Simulation summary

[r²SCAN] monoclinic CoAs₂ (remark: By 300 K the gap moves by over half of itself, which is too much for a theory of second order): fixed-lattice dE_CBM/dT at 300 K = -0.10 meV/K, fixed-lattice zero-point renormalisation of the conduction band edge = -21 meV, electron–phonon renormalisation of the conduction band minimum at 300 K with fixed lattice parameters = -40 meV